Formula	Symmetry	Case	Theory	Remark	Result
wurtzite GaN	P63mc	Al on Ga's site next to a vacancy of N, net spin 0 μB at charge +3 and 1 μB at charge +2	r²SCAN	one charge is never the lowest (negative U); the pair isn't bound at some charges; such energies were too low in their lab check	vertical transition energy for radiative electron capture, initial charge state +3 1.38 eV; vertical photoionization energy for hole emission from charge state +3 0.99 eV
4H-carborundum	-	complex of Mg substituting for Si and Mg substituting for Si, hk configuration on the Si sublattice, M = 2 μB (q = 0) and 3 μB (q = -1), metastable geometry in the 0 charge state	HISS	may be a broken-symmetry spin state; the spin is unsure; such values missed their lab check	vertical transition energy for radiative electron capture, initial charge state 0 2.47 eV; vertical photoionization energy for electron emission from charge state -1 3.29 eV; vertical emission energy for radiative hole capture at charge state -1 0.39 eV; vertical photoionization energy for hole emission from charge state 0 1.21 eV
monoclinic InGaZnO4 (indium gallium zinc oxide)	P2/m, #10	complex of the Zn vacancy and Al substituting for Ga, ordered-cation model, N↑ − N↓ equivalent to 1 μB at q = +1 and 0 μB at q = 0	HISS	one charge is never the lowest (negative U); such values missed their lab check	vertical transition energy for radiative electron capture, initial charge state +1 0.48 eV; vertical photoionization energy for electron emission from charge state 0 3.78 eV; vertical emission energy for radiative hole capture at charge state 0 0.27 eV; vertical photoionization energy for hole emission from charge state +1 3.56 eV
diamond cubic Si	Fd-3m	interstitial Pt, net spin 1 μB at charge +1 and 0 μB at charge 0	HSE06	such energies were too low in their lab check	vertical transition energy for radiative electron capture, initial charge state +1 1.00 eV; vertical photoionization energy for hole emission from charge state +1 0.14 eV
ordered Hf0.5Zr0.5O2	Pc, #7	complex of interstitial H and the O vacancy, 2Hf+1Zr-coordinated O site (mean 2.11 Å), net spin polarization 1 μB in the +2 charge state and 0 μB in the +1 charge state, +1 state taken in its metastable configuration	HISS	one charge is never the lowest (negative U); the pair isn't bound at some charges; such values missed their lab check	vertical transition energy for radiative electron capture, initial charge state +2 0.80 eV; vertical photoionization energy for electron emission from charge state +1 2.78 eV
beta-gallia	C2/m, #12	Na substituting for Ga, on Ga bonded to 6 O at 2.00 Å on average, magnetization 1 μB per cell at charge -1 and 0 μB per cell at charge -2	HISS	the host also self-traps holes; such values missed their lab check	vertical emission energy for radiative hole capture at charge state -2 0.72 eV; vertical photoionization energy for hole emission from charge state -1 3.55 eV
monoclinic zirconium oxide	P21/c, #14	Mn substituting for Zr, spin magnetic moments of 1 and 2 μB in charge states +2 and +1, respectively	r²SCAN	the spin is unsure; may be a broken-symmetry spin state; one charge would lose its carrier to a band; such energies were too low in their lab check	vertical transition energy for radiative electron capture, initial charge state +2 3.66 eV
h-boron nitride	-	B vacancy, spin magnetic moments of 1 and 2 μB in charge states 0 and -1, respectively	HSE06	may be a broken-symmetry spin state; such energies were too low in their lab check	vertical transition energy for radiative electron capture, initial charge state 0 3.50 eV; vertical photoionization energy for electron emission from charge state -1 4.39 eV; vertical emission energy for radiative hole capture at charge state -1 1.16 eV; vertical photoionization energy for hole emission from charge state 0 2.04 eV
α-Al2O3	R-3c	interstitial Mo, net spin 1 μB at charge +5 and 2 μB at charge +4	HSE06	the same atoms are lower as another defect; an unsure charge correction; such energies were too low in their lab check	vertical transition energy for radiative electron capture, initial charge state +5 6.50 eV; vertical photoionization energy for hole emission from charge state +5 1.61 eV
A-lanthanum(III) oxide	-	Sb substituting for La, total spin moment of 0 μB in the +2 charge state and 1 μB in the +1 charge state, with a metastable structure in the +1 charge state	r²SCAN	one charge is never the lowest (negative U); the host also self-traps holes; such energies were too low in their lab check	vertical emission energy for radiative hole capture at charge state +1 0.29 eV
rutile SnO2	P42/mnm	Ir on Sn's site, net spin 1 μB at charge +2 and 2 μB at charge +1	HISS	such values missed their lab check	vertical transition energy for radiative electron capture, initial charge state +2 2.68 eV; vertical photoionization energy for hole emission from charge state +2 1.37 eV
cubic Y2O3	Ia-3	Ge on Y's site, on the Y site with 6 O neighbours at a mean 2.28 Å, net spin 0 μB at charge +1 and 1 μB at charge 0	DD-r2SCAN	one charge is never the lowest (negative U); the host also self-traps holes; such values missed their lab check	vertical emission energy for radiative hole capture at charge state 0 2.31 eV